Simulation summary

CuNi2AsO6 (No. 1); r2SCAN+U; formation energy per atom: -1.14 eV per atom
Ag3TaF8 (No. 15); r²SCAN; formation energy per atom: -2.38 eV per atom
MnS3O9 (No. 9); r2SCAN+U; formation energy per atom: -1.49 eV per atom
Cu2CoCl5 (No. 8); r2SCAN+U+rVV10; formation energy per atom: -0.73 eV per atom